* KRhSe2 [R3m]: PET-OMAD-S (machine-learned potential) elastic tensor component C44 25.38 GPa, Poisson's ratio (Voigt–Reuss–Hill average) 0.289, longitudinal wave velocity of the polycrystalline aggregate 4.074 km s⁻¹, polycrystalline transverse sound velocity 2.220 km s⁻¹, elastic-constant Debye temperature T_D 261.7 K
* InGa2Al2P5 [I-4m2]: BLYP+D3(BJ) (remark: doubtful: it includes the strain energy of another functional's geometry) formation enthalpy -0.5 eV per atom
* InAlB2As4 [Pmm2], on the lattice of InAlB2P4: r2SCAN mean NN distance 2.150 Å, mean first-shell distance at the As site 2.126 Å
* ScPtC2 [P4/nmm], on the lattice of ScCoC2: r2SCAN+rVV10 density of electronic states g(E) within roughly 0.2 eV on either side of the Fermi level 0.199 states/eV per atom
* ordered Si2.5Ge0.5C2 [I-4]: optB88-vdW computed smallest direct gap 1.218 eV
* AgScSe2 [I-42d]: PBEsol elastic tensor component C13 53.52 GPa, elastic tensor component C33 66.48 GPa, elastic tensor component C44 7.75 GPa, Poisson's ratio (Voigt–Reuss–Hill average) 0.442, longitudinal wave velocity of the polycrystalline aggregate 3.634 km s⁻¹, polycrystalline transverse sound velocity 1.172 km s⁻¹
* In3GaAlN5 [R3m], (10-10) in-plane biaxial strain of -3%: PBEsol elastic strain energy 22.16 meV atom⁻¹, average in-plane normal stress (+ tensile, − compressive) -8.799 GPa
* ordered In0.25Ga0.75As [P-4m2]: r2SCAN computed smallest direct gap 0.582 eV; vs experimental value: In0.25Ga0.75As (alloy, F-43m): band gap = 1.18 eV (film, strained on GaAs, optical measurement)
* Au2Bi2O2SSe [P4mm]: BEEF-vdW formation enthalpy -0.5 eV per atom
* TiCoRuCu [F-43m]: r2SCAN mean atomic volume 13 Å3/atom
* Mg5Se2Te3 [I-4m2]: HISS mean atomic volume 30 Å3/atom
* Rb2CdO2 [Ibam]: AM05 (remark: doubtful) reciprocal of the direction-averaged inverse hole effective mass 2.596 m_0